Simulation summary

Compound; Symmetry; Case; Theory; Remark; Surface energy σ [J/m^2]
MnFe₂F₈ (101); I-42m, No. 121; 8.7 Å film; r²SCAN; not the ground state; 0.56